[HSE06-D3(BJ)//r2SCAN+rVV10] amorphous MoO3 slab with a surface OH density of 4.1 per nm², modeling the native oxide on molybdenum, reaction O-H* + Ru(dmbd)(CO)3 → O-Ru(CO)3(dmbd·H)* (Ru(dmbd)(CO)3 = tricarbonyl(2,3-dimethylbutadiene)ruthenium), 1.46 nm² cell (remark: not checked against measurements; a structure isn't fully relaxed; its electronic state is in doubt; one patch of a glass that a learned potential made): reaction energy (from the separated reactants to the adsorbed products, with the surface annealed) = -1.21 eV